The recoil ejection of W from the surface of clean W(110) + 7.1 O/nm² (kick along the outward normal to W, 10 W-W and 2 W-O bonds to the surface, 1.15 Å below the highest atom, 0.85 nm² cell at 0 K, one trajectory at 14.09 eV recoil) was studied in r²SCAN molecular dynamics, where its pull-back force on W at 140.06 fs equals 1.58 eV/Å, its pull-back force on W at 182.01 fs equals 0.96 eV/Å, its pull-back force on W at 232.31 fs equals 0.29 eV/Å and its pull-back force on W at 286.3 fs equals 0.15 eV/Å.